When trigonal Nb2Ca4O9 in P-3c1 (no spin) is calculated with DFT (r2SCAN), the formation energy is -3.2 eV per atom.